Calculated properties

- BaTiSeS2 (space group C2221): DFT-r2SCAN nearest neighbours (Ti–S) 2.28 Å, nearest neighbours (Ti–Se) 2.58 Å, nearest neighbours (Ba–S) 3.41 Å